Computed values

compound  symmetry  case  theory  remark  magnetic moment [Bohr magnetons per atom]
orthorhombic Mn$_{2}$Pt$_{6}$Ni  Fmmm, #69  -  r²SCAN  not the ground state  1.1
orthorhombic LuVO$_{3}$ (001) surface  Pnma, #62  5.1 Å film  WC  -  0.4
CoGe  Pnma  (100) surface, 10.7 Å film  BEEF-vdW  -  0.4
tetragonal YTiGe (100) surface  I4/mmm, #139  4.0 Å film  r2SCAN+rVV10  -  0.6
rhombohedral Fe$_{2}$Co$_{3}$ (10$\bar{1}$1) surface  R$\bar{3}$m, #166  8.5 Å film  optPBE-vdW  not the ground state  2.0
monoclinic Co$_{2}$PtNi$_{2}$ (001) surface  C2/m, #12  4.0 Å film  GGA-PBEsol  -  1.2
hexagonal Mg$_{2}$FeGa$_{3}$ (10$\bar{1}$0) surface  P6$_{3}$/mmc, #194  9.0 Å film  GGA-PBEsol  -  0.2
cubic HfNbMnCo  F$\bar{4}$3m, #216  -  GGA-PBEsol  -  0.3
orthorhombic Co$_{4}$Pt$_{3}$Ni (010) surface  Immm, #71  7.5 Å film  GGA-PBEsol  -  1.2
rutile VO$_{2}$  P4$_{2}$/mnm, #136  -  DFT-LDA  -  0.3
tetragonal CoCu$_{3}$Al (110) surface  I4mm, #107  5.6 Å film  DFT-LDA  -  0.3
Fe2UCSi  Cmcm, no. 63  -  DFT-LDA  -  0.1
D019 TiCo$_{3}$ (0001) surface  -  8.2 Å film  GGA-PBEsol  -  0.8
Y2FeGa6  Fm-3m  -  GGA-PBEsol  -  0.2
NiCu  -  (001) film, about 12 Å thick, with Mn for the outermost Cu  mBEEF  -  0.9
trigonal Fe$_{2}$Co$_{2}$PtNi (10$\bar{1}$0) surface  P$\bar{3}$m1, #164  7.0 Å film  HSEsol  doubtful: the cells may differ in a second way, such as a distortion that only some of them made, so their differences needn't come from the stated change  1.9